Computed values

PBE0-D3(BJ)//ωB97X-D3(BJ) gives the reactant complex of the gas-phase abstraction Sb(N(CH3)2)3 + Cl → Sb(CH3NCH2)(N(CH3)2)2 + HCl (doublet) (remark: not checked against measurements) a ΔH(298 K) relative to separated reactants of -172.4 kJ/mol.
PBE0-D3(BJ)//ωB97X-D3(BJ) predicts that the reactant-side complex in the gas-phase protolytic ligand exchange Al(C₂H₅)₃ + CH₃C(O)OH → Al(CH₃C(O)O)(C₂H₅)₂ + C₂H₆ (S = 0) (remark: not checked against measurements) has a ΔH(298 K) relative to separated reactants of -92.5 kJ/mol.
ωB97M-V//ωB97X-D3(BJ) gives the WBr₄···GeH₃Br product complex formed by gas-phase abstraction from WBr₅ by GeH₃ (spin triplet) (remark: not checked against measurements; strong spin-orbit coupling is left out) a ΔH(298 K) relative to separated reactants of -215.0 kJ/mol.
PBE0-D3(BJ)//ωB97X-D3(BJ) (ωB97X-V for some structures) predicts that the reactant complex of the gas-phase reaction Ru(cymene) + Si(OH)3(Si(OH)3) → Ru(Si(OH)3)2(cymene) (triplet; second reactant: a molecular model of an oxygen vacancy, which is an Si-Si bond; surface modeled: silica; cymene: p-cymene) (remark: not checked against measurements) has a ΔH(298 K) relative to separated reactants of -91.0 kJ/mol.
ωB97M-V//ωB97X-D3(BJ) gives the initial complex formed between IrCl(CO)₂ and CH₃OH in the gas phase before the oxidative-addition step that yields IrH(CH₃O)Cl(CO)₂ (S = 0) (remark: not checked against measurements) a ΔH(298 K) relative to separated reactants of -123.6 kJ/mol.
ωB97M-V//ωB97X-D3(BJ) gives an intermediate of the gas-phase ligand exchange Ti(N(CH3)2)2Cl2 + SiH2Cl2 → Ti(N(CH3)2)Cl3 + SiH2ClN(CH3)2 (singlet, with both the old and the new bonds) (remark: not checked against measurements) a ΔH(298 K) relative to separated reactants of -0.9 kJ/mol.
ωB97M-V//ωB97X-D3(BJ) predicts that the product complex of the gas-phase ligand exchange WO2Cl2 + GeH4 → WH(O)2Cl + GeH3Cl (singlet) (remark: not checked against measurements) has a ΔH(298 K) relative to separated reactants of 33.1 kJ/mol.
PW6B95-D3(BJ)//ωB97X-D3(BJ) predicts that the reactant complex of the gas-phase abstraction Cu(P(CH3)3)Cp + NH2 → Cu(P(CH2)(CH3)2)Cp + NH3 (spin doublet) (remark: not checked against measurements) has a ΔH(298 K) relative to separated reactants of -92.0 kJ/mol.
PBE0-D3(BJ)//ωB97X-D3(BJ) gives the association complex formed by WBr₅ and Al(C₂H₅)₃ in the gas phase before they exchange ligands to yield W(C₂H₅)Br₄ and Al(C₂H₅)₂Br (spin doublet) (remark: not checked against measurements; strong spin-orbit coupling is left out) a ΔH(298 K) relative to separated reactants of -44.0 kJ/mol.
PW6B95-D3(BJ)//ωB97X-D3(BJ) predicts that an intermediate of the gas-phase ligand exchange Ti(CH3)2Cl2 + Al(CH3)3 → Ti(CH3)3Cl + Al(CH3)2Cl (singlet, with both the old and the new bonds) (remark: not checked against measurements) has a ΔH(298 K) relative to separated reactants of -41.3 kJ/mol.
r²SCAN-D4//ωB97X-D3(BJ) predicts that the product-side complex of the vapor-phase ligand exchange GaF₃ + Al(N(CH₃)₂)3 → Ga(N(CH₃)₂)F₂ + Al(N(CH₃)₂)2F (S = 0) (remark: not checked against measurements) has a ΔH(298 K) relative to separated reactants of -343.3 kJ/mol.
r²SCAN-D4//ωB97X-D3(BJ) gives the prereaction complex for gas-phase formation of Rh(CH₃O)₃ and HCl from Rh(CH₃O)₂Cl and CH₃OH by protonolysis (S = 0) (remark: not checked against measurements) a ΔH(298 K) relative to separated reactants of -54.1 kJ/mol.
ωB97M-V//ωB97X-D3(BJ) gives the reactant complex of the gas-phase oxidative addition MoHCp(CO)2 + SiH2Cl2 → MoH2(SiHCl2)Cp(CO)2 (S = 0) (remark: not checked against measurements) a ΔH(298 K) relative to separated reactants of -75.7 kJ/mol.
PW6B95-D3(BJ)//ωB97X-D3(BJ) predicts that an intermediate of the gas-phase abstraction MoO2Cl2 + GeH3 → MoO2Cl + GeH3Cl (doublet, with both the old and the new bonds) (remark: not checked against measurements) has a ΔH(298 K) relative to separated reactants of -69.2 kJ/mol.
r²SCAN-D4//ωB97X-D3(BJ) gives the reactant complex of the gas-phase insertion TaBr5 + GeH2 → Ta(GeH2Br)Br4 (singlet) (remark: not checked against measurements) a ΔH(298 K) relative to separated reactants of -122.2 kJ/mol.
ωB97M-V//ωB97X-D3(BJ) gives the product adduct in the gas-phase ligand-exchange reaction of YCl₃ with SiH₂I₂ to give YCl₂I and SiH₂ClI (S = 0) (remark: not checked against measurements) a ΔH(298 K) relative to separated reactants of -73.1 kJ/mol.